crystal, space group, method, remark, result
YOI/BiTeBr van der Waals heterostructure, -, HSE06 with r²SCAN's spin-orbit shift, -, calculated lower sheet's gap 1.41 eV; calculated upper sheet's gap 4.44 eV
P6/mmm SrAg5(11-21) on Pbcn BiVO4(010), -, r²SCAN+rVV10 with HSE06 band edges, this method failed a lab check: a barrier's change between two metals on one substrate, electron barrier 0.316 eV; hole barrier 3.23 eV
orthorhombic SrBi2Ta2O9(100)/rhombohedral La4Ti3O12(10-14) interface, -, r²SCAN+rVV10 with HSE06 band edges, -, valence offset (film less substrate) 0.0279 eV; conduction offset (film less substrate) -0.732 eV
C2/m Hf2Te(001) on Fm-3m Cu(100), -, r²SCAN+rVV10, -, work of separation 1.86 J/m²; shortest distance across 2.63 Å; contact potential -1.15 eV
"hexagonal Pd2Ge(10-10) grown on trigonal Sc2C(01-11), lattice match 3", -, r²SCAN+rVV10, -, work of separation 3.16 J/m²; shortest distance across 2.15 Å; contact potential 1.54 eV
orthorhombic Ag2O3(010)/tetragonal CuGaS2(110) interface, -, r²SCAN+rVV10 with HSE06 band edges, -, valence offset (film less substrate) -0.820 eV; conduction offset (film less substrate) -1.30 eV
rhombohedral CuAlO2(01-12)/tetragonal ZnCN2(110) interface, -, r²SCAN+rVV10 with HSE06 band edges, -, valence offset (film less substrate) 1.26 eV; conduction offset (film less substrate) -0.165 eV
"TiO2(101) (P42/mnm) grown on trigonal SrSb2O6(10-11), lattice match 2", -, r²SCAN+rVV10, -, work of separation 1.27 J/m²; shortest distance across 1.88 Å; interface dipole 0.0146 eV
fcc Pb(111) grown on rhombohedral Te4O9(0001), -, r²SCAN+rVV10, -, shortest distance across 2.91 Å; interface dipole -0.455 eV
cubic FeSi(100) grown on rhombohedral AgScO2(01-12), -, r²SCAN+rVV10, -, work of separation 1.80 J/m²; shortest distance across 1.74 Å; interface dipole 0.768 eV
pyrochlore Bi2Ir2O7(111) grown on hexagonal Li3P(0001), -, r²SCAN+rVV10, -, shortest distance across 1.88 Å; interface dipole 1.47 eV
HfTa3Si2, Fmm2, r²SCAN+rVV10, -, work of adhesion to MgO(001) by r2SCAN+rVV10 1.36 J/m²